r2SCAN gives the (013) surface plane of Ni₂Tc [Immm, no. 71] (NM calculation) a work function of 5.11 eV. r2SCAN gives the (001) surface plane of Ag₃Sb [Pmmn, no. 59] a work function of 4.50 eV. r2SCAN predicts that the (001) surface of Lu2Co2P2N [C2/m] has a work function of 3.47 eV. r2SCAN predicts that the (210) surface plane of InAuZr₆ [Pm3̄, no. 200] has a work function of 3.72 eV. r2SCAN gives the (111) surface of ZrGa [Cmcm] a work function of 4.29 eV. r2SCAN predicts that the (112̄0) surface plane of CoFe₆Ge [R3m, no. 160] has a work function of 4.76 eV. r2SCAN gives the (111) surface plane of Pd₄GeSb [Pnma, no. 62] a work function of 4.58 eV. r2SCAN gives the (211) surface plane of In₂Zr₆N [Fm3̄m, no. 225] a work function of 3.70 eV. r²SCAN+rVV10 gives the (010) surface plane of InSb-IV [Cmcm, no. 63] a work function of 4.41 eV. As measured, InSb (F-43m) has a work function of 4.77 eV (300 K, photoelectric emission). PBEsol predicts that the (001) surface of MgZr8 [Cmcm] has a work function of 4.19 eV. r2SCAN gives the (101) surface plane of Hf₂Si [I4/mcm, no. 140] a work function of 3.41 eV. vdW-DF3-opt2 gives the (0001) surface plane of ThTb₃C₂ [R3̄m, no. 166] a work function of 3.82 eV. r2SCAN predicts that the (010) surface plane of Zn₂Pd₃Mg₃ [Immm, no. 71] has a work function of 3.98 eV. r²SCAN+rVV10 gives the (110) surface plane of SnHf₃ [P4₂/n, no. 86] a work function of 4.00 eV. PBEsol predicts that the (101) surface plane of V₂Ti₂C₃ [C2/m, no. 12] has a work function of 4.12 eV. r2SCAN gives the (201) surface plane of InZn₂Sc₂ [P4/mbm, no. 127] a work function of 3.93 eV. r2SCAN gives the (301) surface plane of Ni₈Si [I4/mmm, no. 139] a work function of 4.98 eV. r2SCAN gives the (111) surface plane of Zr₈C₃N₂ [C2/m, no. 12] a work function of 3.22 eV. r2SCAN predicts that the (102) surface plane of Cu₂OsHf₃ [P4/mmm, no. 123] has a work function of 3.93 eV. r2SCAN gives the (110) surface plane of CoThSi₃ [I4mm, no. 107] (NM calculation) a work function of 3.98 eV. r2SCAN predicts that the (221) surface plane of AlTb₃ [Pm3̄m, no. 221] has a work function of 2.96 eV. r2SCAN gives the (01-11) surface of Li3YPt2 [P-3m1] a work function of 3.11 eV. r²SCAN+rVV10 gives the (0001) surface plane of SiTe [R3̄m, no. 166] a work function of 3.88 eV. r2SCAN predicts that the (001) surface of VCr2B4 [Immm] (no spin) has a work function of 4.12 eV. r2SCAN predicts that the (010) surface plane of Mo₁₇MnN₃₆ [Cm, no. 8] has a work function of 3.51 eV. r2SCAN gives the (101) surface plane of GaNiNd [Pnma, no. 62] (NM calculation) a work function of 2.64 eV. r2SCAN gives the (211) surface plane of VTa₄Si₃ [I4/mcm, no. 140] a work function of 4.35 eV. r2SCAN predicts that the (101) surface of PrSi [Pnma] has a work function of 2.38 eV. r2SCAN predicts that the (010) surface plane of Au₅Cu₉ [C2/m, no. 12] has a work function of 4.73 eV. r2SCAN gives the (116) surface plane of Al₂Ir₃Ti [P4/mmm, no. 123] a work function of 4.38 eV. r2SCAN predicts that the (213) surface of RhPt3 [I4/mmm] has a work function of 5.24 eV. r2SCAN predicts that the (201̄) surface plane of FeSc₃Ge₃ [C2/m, no. 12] has a work function of 3.16 eV.